First-principles data

## otherwise H-passivated GaN(0001) slab with the 2×2 N-adatom structure, reaction SiH3* + H* → SiH4(g) (recombinative desorption) at an adatom and the nearest rest atom (N-SiH3 and Ga-H), 1.05 nm² surface cell
r2SCAN+rVV10 results
Bader charge of the reacting Ga atom at the transition state: 1.60 e
Bader charge of the reacting N atom at the transition state: -1.48 e
Bader charge of the reacting H atom at the transition state: -0.71 e
Bader charge of the reacting Si atom at the transition state: 2.75 e